compound, symmetry, system, theory, remark, result
rutile GeO2, P42/mnm, "technetium on the germanium site, charge 0, spin 3/2, about D2h symmetry", PBEsol on HSE06 geometries, -, summed spin population Σρ(Ge) 0.07 electrons; summed spin population Σρ(O) 0.73 electrons; summed spin population Σρ(Tc) 2.19 electrons
diamond-cubic Ge, -, "ruthenium on a lattice site, spin-1/2 defect with charge -1, symmetry close to C3v, in the experimental host lattice", r2SCAN on HSE06 geometries, sensitive to the k-mesh, summed spin population Σρ(Ge) 0.65 electrons; summed spin population Σρ(Ru) 0.35 electrons